Computed values

1. orthorhombic (Pca2_1) HfO2(111) ferroelectric capacitor with Ru(0001) electrodes at zero bias, 8-cation-layer monodomain film, sharp interfaces, hcp Ru electrodes strained to the film lattice, P referenced to cubic fluorite: TASK on r2SCAN+rVV10 geometries (remark: the same calculation in r2SCAN+rVV10 missed its lab check; includes any change in the interface's bonding) n-type SBH difference between polarization states (away from minus toward the electrode) -0.27 eV